Computed values

Formula & Space group & System & Method & Remark & Largest local spin magnetic moment μ$_{spin}$ [μ_B] \\
\hline
monoclinic NaCrSi$_{3}$O$_{8}$ & No. 7 & - & r2SCAN meta-GGA & - & 2.810 \\
lacunar spinel Mo$_{4}$GaS$_{8}$ & No. 216 & - & DFT (PBEsol) & - & 0.120 \\
ScCrFeCoO6 & R3 & +0.75% shear strain between [1-100] and [0001] & HSE06 hybrid DFT & - & 3.999 \\
monoclinic MnTlOF$_{3}$ & No. 4 & - & PBE+U & - & 4.290 \\
tetragonal Rb$_{3}$MnF$_{5}$ & No. 127 & - & r2SCAN meta-GGA & - & 4.520 \\
monoclinic LaVSe$_{4}$ & No. 10 & - & HSE06 hybrid DFT & - & 1.722 \\
tetragonal SnRuSr2O6 & I4/m, no. 87 & under 2.5 GPa & HSE06 hybrid DFT & - & 1.193 \\
monoclinic BaBi$_{2}$Co$_{2}$O$_{7}$ & No. 5 & - & PBE+U & - & 2.950 \\
GdRh2Pt2 & Fddd & - & PBE+U & - & 6.890 \\
cubic CaVO3 & Pm-3m & at 12 GPa & PBE+U & doubtful & 1.078 \\
monoclinic KMnGeO$_{4}$ & No. 4 & - & PBE+U & - & 3.780 \\
K2SrCo2F8 & R-3m & - & r2SCAN meta-GGA & - & 2.700 \\